gaseous S(OtBu), name: (tert-butoxo)sulfur by ωB97M-V//ωB97X-D3(BJ) (remark: not checked against measurements) => EA_adiab 1.61 eV
isolated Ni_ad on Au(111) (biaxial tension, ε = 3%) by transition-state theory on RPBE with r²SCAN+rVV10's prefactor (remark: not checked against measurements; functionals disagree on its spin; the prefactor is assumed, and may be tenfold off; only a scale, as the barrier is under 3 kT) => per-path rate constant for adatom exchange with a surface atom at 250 °C 4.5e+11 s⁻¹, per-path rate constant for adatom exchange with a surface atom at 400 °C 7.3e+11 s⁻¹
SiH3CH3* → SiH2CH3* + H* on Br-precovered, Si-terminated tetragonal MoSi2(112) (6.5 Br/nm²), 1.24 nm² cell by harmonic transition-state theory on RPBE//rev-vdW-DF2 (remark: the layer has a lower arrangement that the search missed; the surface itself rearranges; the layer rearranges into a higher form than its reference, and a lower one may exist) => common logarithm of the reaction probability per surface collision from the gas phase at 300 °C, layer blocking not included -23.6
reaction Ru(cyclo[CH2CHCHCHCHCH])* → Ru* + cyclo[CH2CHCHCHCHCH]* on Ru/Si-terminated CsCl-type RuSi(110) precovered with 14.4 Si per nm², 0.97 nm² cell by rev-vdW-DF2 (remark: this method puts whole depositions too far uphill) => ΔE of reaction with adsorbates at infinite separation -0.04 eV
ordered Ga0.75Al0.25P (P-43m), N interstitial, an ordered alloy by r²SCAN with HSE06 band edges (remark: a lower state may be missing; a charge may not be stable) => (+2/+1) CTL above the VBM 0.04 eV, (+2/+1) CTL below the CBM 2.25 eV
Rh(100) with adsorbed CHCC by r²SCAN+rVV10//rev-vdW-DF2 (remark: the same calculation in rev-vdW-DF2 missed its lab check) => formation energy relative to CH4(g) and H2(g) 4.03 eV
hydroxylated m-HfO2(001) surface at a bridging OH coverage of 7.6 nm⁻², band of the O-H stretch of OH bonded to two Hf (2 modes per cell) at the reacting site after the step O-H* + O-HfCl3* → (O)2HfCl2* + HCl (earlier: HfCl4 binds at O-H and loses Cl as HCl; one surface proton had also moved), 1.1 nm² cell by r²SCAN+rVV10 (remark: not checked against measurements; the product may have lower forms) => infrared intensity per cell for polarization perpendicular to the surface 17 km/mol
(0001) surface of β-Si3N4 bearing 6.0 NH2 and 6.0 NH per square nanometer, band of the antisymmetric Mo-C stretch of C bonded to Mo and O (3 modes per cell) at the reacting site after the step Mo(CO)6 → Mo(CO)5* + CO, 1.5 nm² cell by rev-vdW-DF2 (remark: the product may have lower forms) => average bond length for the stretching mode 2.044 Å
amorphous Ga-Zn mixed oxide with a molar Ga-to-Zn ratio of 1:2, O atom (bonded to 2 Ga and 1 Zn at 1.86 to 1.94 Å), defect-free, quenched sample 6 by LAK on r²SCAN geometries (remark: such values missed their lab check; a learned potential made the glass) => ¹⁷O C_Q 4.74 MHz
W (Im-3m), periodically ordered alloy containing 1 Sc_W per 16 W lattice sites, neutral W15Sc cell of symmetry Pm-3m, in tension along [100], other stresses relaxed by RPBE (remark: not checked against measurements; earlier instabilities weren't tested) => ideal tensile strength (ITS, first local maximum in true stress) 26.8 GPa, engineering strain corresponding to the ideal tensile strength 15 %, ideal tensile strength change (σ_alloy − σ_host)/σ_host -2.3 %
alpha-Al2O3 (R-3c), Ca on Al's site next to interstitial H, charge +2, spin 1, about C1 symmetry, nucleus: O with 3 Al at 1.86 to 1.94 Å and 1 Ca at 2.15 Å, 2.15 Å from the atom with the most spin by hybrid DFT (HSE06) => Np↑ − Np↓ in the atom's PAW sphere 0.337 electrons
C (Fd-3m), Zn on C's site, net spin 1 μB at charge -1 and 0 μB at charge -2 by DD-r²SCAN (remark: such values missed their lab check) => PL FWHM (0 K, electron capture, initial charge -1) 0.24 eV, PL band width W(0 K) for hole capture by the -2 state 0.23 eV
aqueous-phase scission of the indium–nitrogen bond in In(OH)2(H2O)-NH2 (a molecular model for InN) by H3PO4, 3 further explicit waters, etchant at 1 mol/L, a path on which the metal first binds the new group by LC-ωPBE-D3(BJ)/SMD//B3LYP-D4 (remark: this method missed its lab check; the change with temperature is unreliable; the metal has fewer neighbors than in many solids, so may react far more easily than its film; the metal may hold too few waters; ωB97M-V's barriers on metals are below measured ones) => log10 of the Eyring rate constant per bond (s⁻¹) at 80 °C and 1 M etchant 4.2, log10 of the Eyring rate constant per bond (s⁻¹) at 160 °C and 1 M etchant 6.0
GaN(0001) with Cl:Ga(top) = 3:4, etch step *GaCl2 + *N + HF(g) + HF(g) → *GaCl2-F + *N-H + HF(g), where F is shared with Ga and Ga (HF splitting its H-F bond over GaCl2 and N, with a second HF as the proton's relay), 1.05 nm² cell by HSE06-D3(BJ)//r²SCAN+rVV10 (remark: not checked against measurements; the polar slab has an unscreened field) => joint adsorption energy of both molecules prior to reaction, with negative values for bound states -0.89 eV
Ge(100)-2×1 surface saturated with H–Ge–Ge–OH dimers, all oriented the same way within a row, C atom (in C9H17N2Zr; bonded to 3 H and N; one of 4 alike) of the adsorbed product of the step O-H* + ZrCp(NMe2)3 → O-Zr(C5H5)(NMe2)2* + HNMe2, coverage 0.78 per nm² by HSE06 ΔSCF on r²SCAN+rVV10 geometries (remark: not checked against measurements; the product may have lower forms) => C 1s BE shift vs. C bonded to 3 H and N in ZrCp(NMe2)3(g) -0.89 eV
amorphous mixed oxide of indium, gallium and zinc in the atomic proportions 1:4:1, O atom (bonded to 3 Ga at 1.84 to 1.90 Å), defect-free, quenched sample 3 by r²SCAN with semicore states (remark: such values missed their lab check; a learned potential made the glass; the sign means little, as η is near 1) => ¹⁷O C_Q 4.95 MHz